First-principles data

delafossite copper aluminum oxide (R-3m), pressurized to 8 GPa | GGA-PBEsol (remark: doubtful) | linear thermal expansion coefficient parallel to the c axis at 300 K 0.518 10⁻⁶/K; vs experiment: CuAlO2 (delafossite, R-3m) at ambient pressure: linear thermal expansion coefficient = 4.1 10⁻⁶/K (along c, 298 to 1273 K)
lithium iodide (P63mc) | GGA-PBEsol (remark: doubtful) | linear thermal expansion coefficient parallel to the c axis at 300 K 11.52 10⁻⁶/K; vs experiment: LiI (Fm-3m): linear thermal expansion coefficient = 59.3 10⁻⁶/K (298 K)